First-principles data

SrCa2CdPb2 [P-3m1] by DFT (r2SCAN) -> net magnetic moment μ 0.00 μ_B/atom
TlCrCl3 [C2/c] by r²SCAN+U -> net magnetic moment μ 0.00 μ_B/atom